Calculated properties

crystal	space group	system	functional	remark	result
RhErP	No. 62	-	DFT-r2SCAN	-	bulk modulus B 157 GPa
MoSb2O6	Fmm2	(100) surface	r2SCAN+rVV10	a learned potential puts a cut that couldn't be used 0.05 J/m² lower	electron affinity (semilocal DFT) 4.72 eV; semilocal IP 6.99 eV
Li2ZnSnS4	I-42m	(103) surface	r2SCAN+rVV10	-	E_surf 0.8 J m⁻²
half-Heusler LiMgP	F-43m	neutral Li vacancy	DFT-r2SCAN	-	total magnetic moment change ΔM upon vacancy formation 0.00 μ_B
Ca16Ge15SbO48	No. 2	-	r2SCANh	-	density 5.20 g/cm3; signed distance to the hull of all other phases (positive above) 84 meV per atom
(013) GaSr4Sb surface	No. 62	-	r2SCAN+rVV10	-	E_surf 0.7 J m⁻²
(311) Be4MnTi surface	No. 216	-	DFT-r2SCAN	-	E_surf 2.7 J m⁻²
Sc16Pt15FeO56	No. 12	-	DFT-r2SCAN	-	formation energy per atom -2.2 eV atom⁻¹
AlNd4Se3	No. 139	-	r2SCAN+rVV10	4f moments left out	magnetic moment 0.0 μB/atom
VLi2O3	No. 12	element: O	DFT-r2SCAN	-	surface V_O formation energy 4.41 eV
VRu5Ca24O36	No. 147	-	DFT-r2SCAN	-	density 4.17 g/cm3; signed distance to the hull of all other phases (positive above) 32 meV per atom; atomisation energy per atom 5.60 eV atom⁻¹
BaTe3 (barium tritelluride)	No. 113	-	DFT-r2SCAN	no self-trapped carrier was found	self-trapping energy EST for electrons 0.00 eV; EST (electron localised on a metal or metalloid) 0.00 eV
defect chalcopyrite zinc aluminum selenide	-	-	r2SCAN+rVV10	-	formation energy per atom -1.0 eV atom⁻¹
IrFeTi2Sb2	No. 160	-	DFT-r2SCAN	the magnetic order is undecided	magnetic moment 0.2 μB/atom
NbTiB2	No. 38	-	DFT-r2SCAN	-	formation energy per atom -0.9 eV atom⁻¹
Mg3Pt5	Cmmm	-	DFT-r2SCAN	-	shear modulus μ 74 GPa; Young's modulus of elasticity 193 GPa
(100) Bi2Sn5In2 surface	No. 12	-	RPBE	-	E_surf 0.1 J m⁻²
K2Mo3O10	C2/c	-	G0W0 with the Bethe-Salpeter equation (from r2SCAN)	-	theoretical Eg^opt (G0W0+BSE) 3.65 eV; lowest G₀W₀-BSE excitation energy at Q = 0 3.66 eV; theoretical electron–hole binding energy counted in the optical gap E_opt 2.11 eV
CuK2Sb	No. 63	-	r2SCANh	-	formation energy per atom -0.4 eV atom⁻¹
MgSr2H6	No. 164	-	DFT-r2SCAN	-	density 3.15 g/cm3; signed distance to the hull of all other phases (positive above) 5 meV per atom; atomisation energy per atom 2.69 eV atom⁻¹
Mo12TiIn11O48	No. 1	-	r2SCAN+U	-	shear modulus μ 86 GPa; Young's modulus of elasticity 227 GPa
In5AuRh6	No. 65	-	RPBE	-	DFT-RPBE adsorption energy E_ads of O 1.195 eV; E_ads of OOH (RPBE) 3.72 eV; difference in adsorption energy (O minus OOH) calculated with the RPBE functional -2.53 eV
Al3GaSb4	No. 121	-	r2SCAN+rVV10	-	shear modulus μ 33 GPa; Young's modulus of elasticity 83 GPa
MgTi5N6	C2/m	dilute B solute	DFT-r2SCAN	-	enthalpy of solution of B substituting for N 0.77 eV; solution energy of B on the N site at saturation 1.79 eV; misfit volume of substitutional boron on the nitrogen sublattice 3.9 Å3